compound  symmetry  system  method  remark  E_vac − EF [eV]
Cu2Pt  P-3m1, #164  (11-20) slab, thickness t = 8.0 Å  r²SCAN+SOC  -  4.70
PdSr2  I4/mcm, #140  (101) slab, thickness t = 10.1 Å  DFT (PBEsol)  -  2.62
Ni2Co7Ir  C2/m, #12  (100) slab, thickness t = 6.2 Å  HSE06 hybrid DFT  -  4.22
CaBSi  P-6m2, #187  (11-20) slab, thickness t = 8.8 Å  r2SCAN meta-GGA  doubtful  3.40
ZrTe3  P21/m  sheet, 1 layer  rVV10  doubtful  5.09
Ta2CN  P-6m2  (11-20) surface, 5.9 Å film  HSE06 hybrid DFT  -  4.47
Au3Pd4  -  slab model of the (001) surface, ~10 Å thick ({110} of the parent cubic lattice), outermost Pd replaced by Ag  DFT (PBEsol)  -  4.27
CoZr3Ge2  Pnma, #62  (100) slab, thickness t = 10.6 Å  OFR2  -  3.96
CuRu4Zr5  P4/mmm, #123  (101) slab, thickness t = 12.6 Å  r2SCAN meta-GGA  -  3.70
Fe6Ge2P  P-62m, #189  (10-10) slab, thickness t = 5.5 Å  r2SCAN meta-GGA  -  4.62
Ba4Ag2O  P21/m  (100) surface, 14.6 Å film  r2SCAN meta-GGA  -  2.25
Hf2CoCuGe2  P3m1  (11-20) surface, 8.1 Å film  DFT (PBEsol)  -  4.31
ScHfTe4  P2/m  sheet, 1 layer  vdW-DF-cx  -  5.68
Au3Ag8  -  (100) film, about 9 Å thick ({510} on the underlying cubic axes), with Zn for the outermost Ag  HSE06 hybrid DFT  -  4.12
AlIr2TiY  I-4m2, #119  (100) slab, thickness t = 4.0 Å  SOGGA  -  3.86
CaLaS2  -  (110) film, about 12 Å thick ({100} on the underlying cubic axes), with Sr for the outermost Ca  PBEsol+SOC  -  1.95
AlZn2Cu5  -  slab model of the (100) surface, ~7 Å slab cut parallel to {110} of the tetragonal parent structure, with Sn occupying the outermost Al sites  r2SCAN meta-GGA  -  4.54
CuBaSi  P4/nmm, #129  (100) slab, thickness t = 8.3 Å  r2SCAN meta-GGA  -  2.78
VHf3S2Se6  Cm, #8  2D sheet, layer count 2  HISS  doubtful: this k-mesh is coarse for a metal  6.33
Mg3Ba4  I4/mmm, #139  (101) slab, thickness t = 4.2 Å  r2SCAN meta-GGA  -  2.41
Cu4Au5Mg  P4/mmm, #123  (101) slab, thickness t = 12.4 Å  DFT (PBEsol)  -  4.59
Ni5Pd7  -  slab model of the (100) surface, approximately 11 Å thick, with Au on the outermost Ni sites  DFT-LDA  -  5.39
CuIrTi4  P4/mmm, #123  (110) slab, thickness t = 8.5 Å  MGGAC  -  4.19
BiPd3  Pmma, #51  (100) slab, thickness t = 16.4 Å  HSE12  -  4.56
NiPt2Co  Pmm2, #25  (110) slab, thickness t = 4.3 Å  HSE06 hybrid DFT  -  5.07
AlIn2  C2/c, #15  (001) slab, thickness t = 6.7 Å  DFT (PBEsol)  -  4.10
EuZnSbF  -  (100) film, about 8 Å thick, with Bi for the outermost Sb  DFT (PBEsol)  -  2.97
Zr3IrGa5  P-62m  (10-10) surface, 23.0 Å film  HSE06 hybrid DFT  -  3.59
CoRh8  I4/mmm, #139  (001) slab, thickness t = 5.6 Å  HSE06 hybrid DFT  not the ground state; doubtful: the run may have ended in a false, metastable or unconverged electronic or spin state  4.79
Zr5In3  Fmmm  (110) surface, 5.1 Å film  HSE06 hybrid DFT  -  4.12
ZrS  P4/nmm, #129  (100) slab, thickness t = 16.1 Å  HSE06 hybrid DFT  -  3.26
TaSe2  -  Ta_Se× in a sheet, 36-site supercell  r²SCAN+D3(BJ)  doubtful  5.48